Calculated properties

HSE06 on r²SCAN geometries run on amorphous Ga-Zn oxide (Ga:Zn = 2:1), O atom (neighbours Ga at 1.81 Å (which has 4 O), Zn at 1.88 Å (4 O), Ga at 1.88 Å (3 O); 2.51 Å from the defect) at an O vacancy holding one H (charge 0; as H on metal; the missing O was bonded to 2 Ga and 2 Zn; nearest metals Ga at 1.9 Å, Zn at 2.1 Å, Ga at 2.1 Å, Zn at 3.2 Å and Ga at 3.2 Å) (remark: a learned potential made the glass; this form is never the stable one in HSE06) finished: atomic s spin population ρ_s in the PAW sphere = 0.003 electrons, p-projected spin density integrated over the atomic PAW sphere = 0.032 electrons
HSE06 on r²SCAN geometries run on amorphous InGaZnO4, In atom (neighbours O at 2.08, 2.09, 2.11, 2.17 and 2.28 Å; H at 2.02 Å; nearest metal Ga at 2.99 Å; 2.02 Å from the defect) at an O vacancy holding two H (charge +1; as two H on metals; the missing O was bonded to 3 In and 1 Zn; nearest metals Zn at 1.7 Å, In at 2.3 Å, In at 2.3 Å, In at 2.5 Å and Zn at 3.0 Å) (remark: a learned potential made the glass; the structure isn't a minimum in HSE06; this form is never the stable one in HSE06) finished: atomic s spin population ρ_s in the PAW sphere = -0.005 electrons, p-projected spin density integrated over the atomic PAW sphere = 0.004 electrons, d-projected spin population within the atomic PAW sphere = 0.011 electrons